DFT results

Formula & Theory & Result \\
\hline
4H SiC(10-10) covered by body-centered cubic Nb(110) & r²SCAN+rVV10 & d_min (film–substrate) 2.10 angstrom; interfacial dipole -0.200 eV \\
t-HfO2(001) covered by face-centered cubic Al(100) & r²SCAN+rVV10 & d_min (film–substrate) 1.82 angstrom; interfacial dipole 0.241 eV \\
monoclinic Al2Ge2O7(11-1) covered by face-centered cubic Au(111) & r²SCAN+rVV10 & d_min (film–substrate) 2.51 angstrom; interfacial dipole 0.0409 eV \\
P63/mmc Ti2AlC(0001) on P4/nmm Bi2OS2(001) & r²SCAN+rVV10 & d_min (film–substrate) 2.34 angstrom; interfacial dipole 0.632 eV \\
cubic SiC2N4(110) covered by body-centered cubic Nb(110) & r²SCAN+rVV10 & d_min (film–substrate) 2.09 angstrom; interfacial dipole 0.419 eV \\
orthorhombic SrBi2Ta2O9(100) covered by orthorhombic Rb2Se3(010) & r²SCAN+rVV10 & d_min (film–substrate) 2.70 angstrom; interfacial dipole -3.46 eV \\
tetragonal BiOBr(001) covered by face-centered cubic Pt(100) & r²SCAN+rVV10 & d_min (film–substrate) 2.52 angstrom; interfacial dipole 1.05 eV \\
cubic CrN(100) covered by cubic Fe3O4(100) & r²SCAN+rVV10 & d_min (film–substrate) 2.02 angstrom; interfacial dipole 0.857 eV \\
cubic ZrO2(111) covered by hexagonal Mg(0001) & r²SCAN+rVV10 & d_min (film–substrate) 2.11 angstrom; interfacial dipole 0.258 eV \\
orthorhombic GeS(100) covered by H-phase Ti2AlN(10-10) & r²SCAN+rVV10 & d_min (film–substrate) 2.23 angstrom; interfacial dipole 0.132 eV \\
tetragonal BaTiO3(100) covered by hexagonal Hf(0001) & r²SCAN+rVV10 & d_min (film–substrate) 2.09 angstrom; interfacial dipole 0.331 eV \\
anti-K2NiF4-type Ca4Bi2O(001) covered by orthorhombic Ni2Si(001) & r²SCAN+rVV10 & d_min (film–substrate) 2.60 angstrom; interfacial dipole 1.07 eV \\
SiO2(100) (P4_12_12) covered by CaFe2O4-type SrY2O4(001) & r²SCAN+rVV10 & d_min (film–substrate) 1.59 angstrom \\
orthorhombic Rb2ZnCl4(010) covered by hexagonal ScB2(10-11) & r²SCAN+rVV10 & d_min (film–substrate) 2.07 angstrom; interfacial dipole 0.723 eV \\
orthorhombic InS(010) covered by 3C-Ag(110) & r²SCAN+rVV10 & d_min (film–substrate) 2.49 angstrom; interfacial dipole -1.89 eV \\
Fm-3m Ag(100) on P63mc CdS(10-10) & r²SCAN+rVV10 & d_min (film–substrate) 2.60 angstrom; interfacial dipole -0.757 eV \\